Simulation summary

| Compound | Case | Theory | Interatomic distance r(Ga-N) for the bond to the departing group [Å] | Imaginary frequency magnitude [cm⁻¹] | Bond-forming Ga–F distance [Å] | Forming bond–leaving group bond angle [degrees] |
|---|---|---|---|---|---|---|
| first transition state for Ga–N bond cleavage in GaF₂(H₂O)-NHGa(OH)₂(H₂O) (GaN cluster model) by HF in water | 3 further explicit waters, etchant at 1 mol/L, a path on which the metal first binds the new group; at this point: Ga-F forms and H transfer | B3LYP-D4/C-PCM | 1.959 | 111 | 2.696 | 77 |